DFT results

1. tetragonal Na₂LiGaI₄ (I4/mmm, tetragonal): DFT-PBEsol me* 0.25 m_e
2. K2CaCd2Te4 (C2/m): DFT-r2SCAN volume 35 Å3/atom